Computed values

LAK on r2SCAN geometries gives an O atom (bonded to 1 Ga and 2 Zn; 1.49 Å from the defect) at interstitial H (charge -1; as a hydroxyl; nearest metals Zn at 2.5 Å, Zn at 2.6 Å, Zn at 2.6 Å, Ga at 2.7 Å and In at 2.7 Å) in amorphous 2:1:3 indium-gallium-zinc oxide (remark: such values missed their lab check; a learned potential made the glass; it may ionize in a larger cell; metals trap two of the electrons, and in HSE06 such forms are almost never as stable as charge +1; the sign means little, as η is near 1) a quadrupole coupling C_Q of ¹⁷O of -2.98 MHz.